Calculated properties

Within hybrid DFT (HSE06), CrNaSe2 (C2/m) (at 3 GPa) (remark: not the ground state) is found to have a calculated band gap of 1.35 eV.

V2SeP (P-6m2) was studied in PET-OMat-S (machine-learned potential), where its G_Hill equals 91.64 GPa, its Hill-averaged Young's modulus equals 224.5 GPa, its elastic stiffness coefficient c11 equals 201.2 GPa, its elastic stiffness coefficient c12 equals 68.52 GPa, its elastic stiffness coefficient c13 equals 113.9 GPa and its elastic stiffness coefficient c33 equals 264.7 GPa.